Calculated properties

Compound  Space group  Theory  Worst-axis ρ0λ [×10⁻¹⁶ Ω m²]
triclinic Cr3Ni2Rh6 intermetallic  P-1  DFT (r2SCAN)  18.4